Simulation summary

At the PW91 level, D022 TiAl₃ (uniaxially strained by +2% along [110]) shows a density of states within about 0.2 eV of the Fermi energy of 0.471 states/eV per atom and an average band velocity magnitude at EF of 4.350 10⁵ m/s.

At the r2SCAN+D3(BJ) level, tetragonal InGaAsSb (P4mm) shows a density of states within about 0.2 eV of the Fermi energy of 0.336 states/eV per atom and an average band velocity magnitude at EF of 8.556 10⁵ m/s.

According to DFT (PBE), hexagonal TiMo₂CN₂ (P6̄m2) has a density of states within about 0.2 eV of the Fermi energy of 0.362 states/eV per atom.

According to DFT (PBEsol), orthorhombic SrSi (Cmcm) has a density of states within about 0.2 eV of the Fermi energy of 0.398 states/eV per atom, a Hill-averaged shear modulus GH of 33.05 GPa, a VRH Young's modulus of 80.41 GPa, a Voigt-Reuss-Hill Poisson ratio ν_VRH of 0.216, a longitudinal sound velocity vl (polycrystalline) of 5.047 km/s and an isotropic aggregate VS of 3.036 km/s.

At the DFT (PBEsol) level, PtCuAl4 (I422) shows a density of states within about 0.2 eV of the Fermi energy of 0.383 states/eV per atom, an intraband plasma frequency ωp (isotropic average) of 6.834 eV, an ab-plane unscreened plasma frequency of 7.082 eV, a free-carrier plasma energy in the c direction of 6.311 eV, a direction-averaged ρλ of 9.632 10⁻¹⁶ Ω m² and an in-plane ρλ product of 9.328 10⁻¹⁶ Ω m².

At the DFT (PBE) level, D022 NbAl₃ (uniaxially strained by -1% along [110]) shows a density of states within about 0.2 eV of the Fermi energy of 0.134 states/eV per atom, a strain-induced change in total energy of 1.527 meV/atom and a longitudinal stress in uniaxial tension (+) or compression (−) of -3.070 GPa.

According to r2SCAN meta-GGA, trigonal CaAl₂Si₂ (P3̄m1) has a density of states within about 0.2 eV of the Fermi energy of 0.097 states/eV per atom.

According to DFT (PBEsol), β-brass (CuZn) (Pm3̄m) (under 12 GPa) (remark: doubtful) has a density of states within about 0.2 eV of the Fermi energy of 0.234 states/eV per atom.

Experiment gives unstrained Cu (Fm-3m) a plasma energy of 8.76 eV (Drude fit to optical data) and a plasma energy of 9.04 eV (unscreened Drude value). According to DFT (PBE), fcc Cu ((001) plane strained biaxially by +1.6%, remaining dimensions unchanged) has a density of states within about 0.2 eV of the Fermi energy of 0.309 states/eV per atom, an average band velocity magnitude at EF of 10.83 10⁵ m/s, an intraband plasma frequency ωp (isotropic average) of 8.845 eV, an ab-plane unscreened plasma frequency of 8.853 eV, a free-carrier plasma energy in the c direction of 8.830 eV and a direction-averaged ρλ of 6.904 10⁻¹⁶ Ω m².

According to DFT (PBE), trigonal AuPd₂CuSn₂ (P3̄m1) has a density of states within about 0.2 eV of the Fermi energy of 0.265 states/eV per atom.

According to DFT (PBE), OsO2 (P42/mnm) (-1.5% biaxial strain in the (110) plane) has a density of states within about 0.2 eV of the Fermi energy of 0.520 states/eV per atom, a strain-induced change in total energy of 12.21 meV/atom and a ⟨σ∥⟩ (tension positive) of -11.75 GPa.

According to DFT (PBE), Be (P63/mmc) has a density of states within about 0.2 eV of the Fermi energy of 0.058 states/eV per atom.